Calculated properties

At the DFT (r2SCAN) level, HfZrSnO6 in P3m1, #156 shows a ρ_calc of 8.229 g/cc, a mean distance to the closest neighbouring atom of 2.185 Å, a unit-cell parameter a of 3.554 Å, a unit-cell parameter c of 8.936 Å and an average of the 8 shortest interatomic distances from the Sn site of 2.199 Å.
According to DFT (r2SCAN), ordered Ga0.5Al0.5N in P3m1, #156 has a ρ_calc of 4.749 g/cc, a mean distance to the closest neighbouring atom of 1.909 Å, a unit-cell parameter a of 3.135 Å, a unit-cell parameter c of 15.37 Å and an average of the 4 shortest interatomic distances from the N site of 1.920 Å.